DFT results

## amorphous SiO2 with a surface F coverage of 4.1 nm⁻², etch step (*O)2SiF2 + H2O(g) → (*O)SiF2(OH) + *OH (H2O breaking the Si-O back bond; once the site has reacted with 1 HF), Si site with initial bond lengths Si-F 1.56, 1.57 Å and Si-O 1.60, 1.60 Å, breaking the 1.60 Å bond, 1.45 nm² cell
r2SCAN+rVV10 results
remark: one patch of a glass that a learned potential made; one site of one small amorphous model; the surface is metastable, as it has a lower form; charges from the smooth valence density
Bader charge of the reacting Si atom at the transition state: 3.28 e
Bader charge of the reacting H atom at the transition state: 0.68 e